Computed values

Calculations on a neutral Ge vacancy in Zr3Ge2SiN8 (space group Imm2) (28-atom cell) with LDA (remark: doubtful: the cell, or its vacuum, may be too small for this result) yield a calculated widest band gap in the vicinity of the Fermi level of 1.176 eV and a calculated gap between the highest occupied and lowest unoccupied levels of 1.176 eV.